DFT results

Sn2ZnO2Cl2 (C2/m) by rVV10 -> theoretical band gap 2.11 eV
Hg2Ge2P3Sb (C2), on the lattice of Hg2Ge2P3As by PBEsol -> mean distance to the nearest neighbour 2.385 Å, mean distance from the Sb site to its 4 nearest neighbours 2.636 Å